Simulation summary

Crystal; Symmetry; System; Theory; Binding energy ((In_Hf-In_Hf)[0] from In_Hf[0] + In_Hf[0], positive if bound) [eV]; Binding energy ((In_Hf-In_Hf)[2-] from In_Hf[-] + In_Hf[-], positive if bound) [eV]
monoclinic HfO2; P21/c; In on Hf's site next to In on Hf's site; r²SCAN; 0.54; -0.16